Calculated properties

* rutile TiO2 [P42/mnm], Ru on Ti's site, charge +3, spin 1/2, about Cs symmetry, nucleus: Ti with 6 O at 1.84 to 2.11 Å, 3.09 Å from the atom with the most spin, mean of 2 alike: r2SCAN on HSE06 geometries (remark: hardly checked against measurements for such a metal; in a test radical the isotropic part was over 25% off the all-electron value) isotropic part of the ⁴⁷Ti hyperfine tensor -11.6 MHz, ⁴⁷Ti anisotropic hyperfine coupling b (A∥ = a + 2b) -1.78 MHz